formula & system & method & remark & ΔE$_{B}$(O 1s, initial state) with respect to the pristine-film O average [eV] & initial-state O 1s core-level binding energy shift relative to the same atom in the defect-free structure [eV] \\
\hline
InGaZnO$_{4}$ (amorphous, quench rate = 270 K/ps) & O atom (bonded to 3 Ga; 3.15 Å from the defect) at interstitial H (charge -1; as H on metal; nearest metals Zn at 1.7 Å, In at 1.9 Å, Ga at 2.9 Å, In at 3.1 Å and Ga at 3.5 Å) & DFT (r2SCAN) & not checked against measurements; a learned potential made the glass; usually not the lowest form at this charge; includes a lasting rearrangement of the glass; without the cell's charged background, about 0.2 eV higher per unit of positive charge; with the core hole its sign may differ & 0.52 & -0.06 \\